Simulation summary

At the hybrid DFT (HSE06) level, CsCl-type neptunium monotelluride shows a largest spin moment on one atom of 4.338 μB. At the DFT (LDA) level, K$_{8}$Na$_{4}$P$_{2}$BiSb [Imm2] (remark: doubtful: it includes the strain energy of another functional's geometry) shows a formation energy of -0.43 eV per atom. At the hybrid DFT (HSE06) level, the (001) surface of La4YSe5 [I4/m] (11.9 Å film) shows a work function of 2.35 eV. According to DFT (r2SCAN), a neutral B interstitial in TiMo2Al2 [P4/mbm] (30-atom cell) has a density of states within about 0.4 eV of the Fermi level of 0.448 states/eV per atom.